PbSnSe$_3$ (Amm2) | WC (remark: doubtful: the cells may differ in a second way, such as a distortion that only some of them made, so their differences needn't come from the stated change) | density of states within about 0.2 eV of the Fermi energy 0.201 states/eV per atom
BaCuGe$_2$ (R$\bar{3}$m) | BLYP | density of states within about 0.2 eV of the Fermi energy 0.421 states/eV per atom | average Fermi velocity 6.046 10⁵ m/s
Y$_2$Rh$_2$Co (Immm), at 15 GPa | MS1 | density of states within about 0.2 eV of the Fermi energy 0.575 states/eV per atom | near-E$_F$ spin polarization -10.83 % | largest local magnetic moment (spin contribution) 1.749 μB
Hf$_2$ZrCo (Cmc2$_1$), under uniaxial strain of -2.4% in the [100] direction | HISS | density of states within about 0.2 eV of the Fermi energy 0.705 states/eV per atom | energy difference ΔE with respect to the unstrained lattice 8.571 meV atom⁻¹ | axial stress under uniaxial loading (tensile positive) -5.930 GPa